Simulation summary

We ran DFT-r2SCAN on GaInSr (C2/m, #12) and found that its nearest neighbours (Ga–Ga) is 2.65 Å, its nearest neighbours (In–Ga) is 2.86 Å and its nearest neighbours (Sr–Ga) is 3.30 Å. We ran DFT-r2SCAN on In2TaTi (P4/mmm, #123) and found that its absorption of a small sphere in water (400 to 700 nm) is 14 μm²/μm³ and its absorption of a small sphere in water (700 to 1350 nm) is 6.1 μm²/μm³. When 99Ru Mössbauer spectroscopy of Sn4RuNi3La2 (P-4m2, #115) is calculated with DFT-r2SCAN, the isomer shift against Ru metal (Ru) is -0.48 mm/s, the quadrupole coupling (Ru) is -0.27 mm/s, the field gradient Vzz (Ru) is -3.53 ×10²¹ V/m² and the field gradient's asymmetry (Ru) is 0.00. We ran DFT-r2SCAN on Ga4Cu2PdCa (R-3m, #166) and found that its plasma frequency is 5.71 eV, its rms Fermi velocity is 8.35 ×10⁵ m/s, its resistivity times mean free path is 13.2 ×10⁻¹⁶ Ω m², its lowest plasma frequency is 1.51 eV, its highest plasma frequency is 6.91 eV and its resistivity times mean free path along best axis is 9.16 ×10⁻¹⁶ Ω m². When Pt3NbTa2 (Pmma, #51) is calculated with DFT-r2SCAN, the states at the Fermi level is 0.47 per eV per atom. We ran r2SCAN+U on CrAg2NaCl6 (P21/c, #14) and found that its nearest neighbours (Cr–Cl) is 2.35 Å, its nearest neighbours (Ag–Cl) is 2.65 Å and its nearest neighbours (Na–Cl) is 2.69 Å. When SrCaBiSbO6 (P222) is calculated with DFT-r2SCAN, the electrons per atom (filled shells, Sb 5p) is 1.1, the band centre from the valence band top (filled shells, Sb 5p) is -5.09 eV, the electrons per atom (filled shells, O 2p) is 5.2 and the band centre from the valence band top (filled shells, O 2p) is -2.86 eV. When InYbBr3 (Cmcm, #63) is calculated with r2SCAN+rVV10, the hole mass (along c) is 44 m_e and the hole mass (along a) is 46 m_e.